Compound  System  Functional  Remark  ⁶⁷Zn quadrupole coupling C_Q (eQV_zz/h) [MHz]
amorphous InGaZnO₄ generated with a cooling rate of 270 K/ps  Zn atom (bonded to 4 O at 1.95 to 2.08 Å), defect-free quenched configuration #2  r²SCAN with semicore states  such values missed their lab check; a learned potential made the glass  25.3